crystal  symmetry  theory  result
tetragonal KRaBiO4  I4mm  r2SCAN  r²SCAN bandgap excluding SOC 1.40 eV
PtAg6Au  P4/mmm  r2SCAN  imaginary part of the dielectric constant due to interband transitions at 3 eV 6.2; imaginary part of the dielectric constant due to interband transitions at 5 eV 4.3
tetragonal Ti2Cu2Zn  I4/mmm  r2SCAN  Ti 3d electron count per atom (filled states) 3.0; titanium 3d band centre (filled states only, Fermi level at zero) -1.45 eV; Cu 3d electron count per atom (filled states) 9.7; copper 3d band centre (filled states only, Fermi level at zero) -3.46 eV; Zn 3d electron count per atom (filled states) 10; zinc 3d band centre (filled states only, Fermi level at zero) -7.57 eV
tetragonal Y2SnSe  I41/amd  r2SCAN+rVV10  density of states at the Fermi level with spin-orbit coupling 0.17 per eV per atom